Q: What does LDA give for MgNa2H4 in I4/mmm, no. 139?
A: The ΔHf is -0.30 eV atom⁻¹.

Q: What does MS0 give for Ge2SnSiP4 in I-4, no. 82?
A: The D(E) averaged from about 0.2 eV below to about 0.2 eV above EF is 0.338 states/eV per atom.

Task: estimate the PET-OMAD-S (machine-learned potential) result for Zr2O in P-3m1, no. 164.
Answer: volume per atom 15.6 Å³ per atom

Q: What does HSE12 give for BiZnP in P3m1, no. 156?
A: The volume per atom is 21.3 Å³ per atom.

Task: estimate the vdW-DF2 result for HfAsO4F in C2/m, no. 12.
Answer: calculated minimum direct band gap 4.595 eV

Q: What does SOGGA give for BaCaBiF in P4/nmm?
A: The electron effective mass is 0.71 m₀.

Q: What does MGGAC give for TiZr2CN2 in P3m1, no. 156 (+1.2% shear strain between [0001] and [1-100])?
A: The D(E) averaged from about 0.2 eV below to about 0.2 eV above EF is 0.312 states/eV per atom.

Task: estimate the r²SCAN result for Ni7Pt3 in Amm2, no. 38.
Answer: ρ_calc 13.62 g/cm^3, average nearest-neighbor distance 2.522 angstrom, lattice constant a 3.644 angstrom, cell length b 3.643 angstrom, cell parameter along the c axis 18.30 angstrom and ⟨d⟩ from the Ni site to its 12 NNs 2.567 angstrom